DFT results

[AM05] TaHf₂C₂N (Imm2): mean density of states in a window of roughly ±0.2 eV centred on EF = 0.272 states/eV per atom
[HSE06+D3(BJ)] C7H5Br2NO2 (P-1), at 2 GPa: theoretical minimum direct energy gap = 3.766 eV, directionally averaged hole effective mass (harmonic mean) = 2.291 m₀
[r2SCAN meta-GGA] BaTi₂O₅ (BT2) (Pnma): me* = 2.09 m₀
[TPSS] SrO₆Br₂ (C2/c), constrained to the BaO₆Br₂ lattice (remark: doubtful): me* = 1.50 m₀
[GGA-PBEsol] Si3As4 (P-43m): νH = 0.236, longitudinal sound velocity vl (polycrystalline) = 5.263 km/s, transverse sound velocity vt of the polycrystalline aggregate = 3.095 km/s, θD from elastic constants = 369.2 K
[r2SCAN meta-GGA] AuCa₄O₅ (I4/m): formation energy = -2.53 eV per atom
[r2SCAN meta-GGA] Eu2H3Br (P-3m1): magnetic moment = 2.33 μ_B/atom
[GGA-PBEsol] Ni₄Pt₃ (Immm), alternating spin-up and spin-down (010) planes: atomic volume = 12.5 Å³ per atom